Q: What does ωB97M-V//ωB97X-D3(BJ) give for the dissociative attachment process e + SnH2(OH2) → H⁻ + SnH(OH2) in the gas phase (remark: not checked against measurements)?
A: The thermochemical threshold energy at 0 K is 1.99 eV.

Task: estimate the r²SCAN-D4//ωB97X-D3(BJ) result for the electron-impact fragmentation of CrO2(OH) gas into the positive ion CrO2⁺ and the negative ion OH⁻ (remark: not checked against measurements; the double hybrid and the other functionals disagree).
Answer: thermochemical threshold energy at 0 K 12.27 eV